Mg$_5$In [P$\bar{6}$2m], +1.5% [0001] uniaxial strain by PBE -> density of states within about 0.2 eV of the Fermi level 0.470 states/eV per atom, energy relative to the unstrained cell 0.756 meV/atom, uniaxial stress, positive in tension 0.545 GPa
TaNbC$_2$ [P4/mmm], [110] axis strained by +1.5%, remaining dimensions unchanged by WC -> density of states within about 0.2 eV of the Fermi level 0.344 states/eV per atom, mean Fermi velocity 8.420 10⁵ m/s, energy relative to the unstrained cell 4.777 meV/atom, uniaxial stress, positive in tension 9.235 GPa
BePbSTe [R3m] by rev-vdW-DF2 (remark: doubtful) -> density of states within about 0.2 eV of the Fermi level 0.257 states/eV per atom
ZrRh [Pm$\bar{3}$m] by PBEsol -> density of states within about 0.2 eV of the Fermi level 0.932 states/eV per atom, mean Fermi velocity 5.601 10⁵ m/s
MnTiAsBi [P3m1], on the lattice of MnTiAsSb by PBE -> density of states within about 0.2 eV of the Fermi level 0.677 states/eV per atom, mean Fermi velocity 2.924 10⁵ m/s, spin polarisation near the Fermi level 19.57 %, largest spin moment on one atom 2.915 μB
Sb [Pm-3m] by rSCAN -> density of states within about 0.2 eV of the Fermi level 0.460 states/eV per atom, mean Fermi velocity 16.53 10⁵ m/s
AgCuPdBi [F$\bar{4}$3m] by LAK -> density of states within about 0.2 eV of the Fermi level 0.294 states/eV per atom, mean Fermi velocity 7.883 10⁵ m/s
Zr3MoC4 [C2/m], +3% uniaxial strain along [001] by PBE -> density of states within about 0.2 eV of the Fermi level 0.360 states/eV per atom, energy relative to the unstrained cell 13.50 meV/atom, uniaxial stress, positive in tension 11.58 GPa
antifluorite dimagnesium plumbide, +1.5% [001] uniaxial strain by WC+SOC -> density of states within about 0.2 eV of the Fermi level 0.148 states/eV per atom
BiRuFe$_2$O$_6$ [R3] by PBEsol -> density of states within about 0.2 eV of the Fermi level 0.538 states/eV per atom, spin polarisation near the Fermi level -81.11 %, largest spin moment on one atom 3.555 μB
Co$_2$NiSi$_6$ [I4/mmm] by r2SCAN -> density of states within about 0.2 eV of the Fermi level 0.229 states/eV per atom
SrMnPt [Imma] by PBE (remark: not the ground state) -> density of states within about 0.2 eV of the Fermi level 0.763 states/eV per atom, spin polarisation near the Fermi level -44.36 %, largest spin moment on one atom 3.538 μB